Within r2SCAN, Nb3Hg2Tl3O14 (R-3m) is found to have a crystallographic density Dx of 8.61 g/cm^3 and a cohesive energy of 4.73 eV atom⁻¹.
Ti7AcRb32O31F (P1) was studied in r2SCANh, where its crystallographic density Dx equals 4.02 g/cm^3 and its formation energy with respect to competing phases equals 18 meV per atom.
rhombohedral calcium uranate was studied in r2SCAN+rVV10, where its crystallographic density Dx equals 7.52 g/cm^3 and its cohesive energy equals 6.79 eV atom⁻¹. In the lab, CaUO4 (R-3m) shows a density of 7.45 g/cm³.
Within r2SCAN, ZnSBr2 (P2) is found to have a crystallographic density Dx of 3.14 g/cm^3, a formation energy with respect to competing phases of 12 meV per atom and a cohesive energy of 2.53 eV atom⁻¹.
Within r2SCAN, arsenic trioxide (As2O3) (Pnn2) is found to have a crystallographic density Dx of 3.91 g/cm^3, a formation energy with respect to competing phases of 6 meV per atom and a cohesive energy of 4.11 eV atom⁻¹. Measurements on As2O3 (amorphous) find a density of 3738 kg/m³ (298 K). Measurements on As2O3 (phase not stated) find a cohesive energy of 4.16 eV per atom (heats of formation).
NiHg2F6 (P-3) was studied in r2SCAN+U+rVV10, where its crystallographic density Dx equals 8.96 g/cm^3 and its formation energy with respect to competing phases equals 24 meV per atom.
GeMoO4 (I4_1md) was studied in r2SCAN, where its crystallographic density Dx equals 6.18 g/cm^3, its formation energy with respect to competing phases equals 79 meV per atom, its cohesive energy equals 5.34 eV atom⁻¹ and its electronic density of states at the Fermi level N(EF) equals 0.12 per eV per atom.
Within PBEsol, CuCaSb (P4/nmm) is found to have a crystallographic density Dx of 5.64 g/cm^3 and an electronic density of states at the Fermi level N(EF) of 0.16 per eV per atom.
BiPb (Cmcm) was studied in r2SCAN+rVV10, where its crystallographic density Dx equals 10.52 g/cm^3, its formation energy with respect to competing phases equals 55 meV per atom, its cohesive energy equals 2.77 eV atom⁻¹ and its electronic density of states at the Fermi level N(EF) equals 0.55 per eV per atom.
Within r2SCAN, YFeNi4 (Cmmm) is found to have a crystallographic density Dx of 7.72 g/cm^3, a formation energy with respect to competing phases of -12 meV per atom, a cohesive energy of 4.84 eV atom⁻¹ and an electronic density of states at the Fermi level N(EF) of 0.49 per eV per atom.
Within HSE06, Pb2Sc (P6_222) is found to have a crystallographic density Dx of 9.77 g/cm^3 and a formation energy with respect to competing phases of 116 meV per atom.
FeNi11Ca4O16 (P1) was studied in r2SCAN+U, where its crystallographic density Dx equals 5.69 g/cm^3 and its formation energy with respect to competing phases equals 53 meV per atom.